DFT results

According to PET-OMat-S (machine-learned potential), the (110) surface of NiCuAl2 [P4/mmm] (6.2 Å film) has a surface energy of 1.3 J/m².